{"compound": "orthorhombic Ga1 Li1 O4 Si1", "space_group": "Imma", "method": "r2SCAN", "E_f [eV atom⁻¹]": -2.5}